a-SiO2 (4.1 OH/nm²), band of the bend of CH bonded to two C and Hf (the 6th highest in wavenumber of 6 such; 3 modes per cell) at the reacting site after the step O-H* + (O)2Hf(C5H5)(NMe2)* → (O)3Hf(C5H5)* + HNMe2 (earlier: HfCp(NMe2)3 binds at O-H and loses NMe2 as HNMe2, then the grafted group loses NMe2 as HNMe2 to another O-H), 1.5 nm² cell / r²SCAN+rVV10 (remark: such values missed their lab check in r2SCAN+rVV10; one small patch, and a learned potential made the glass; the product may have lower forms) / ω_harm (intensity-weighted mean) 835 cm⁻¹ / harmonic frequency ω of the deuterated analog (D for H) 649 cm⁻¹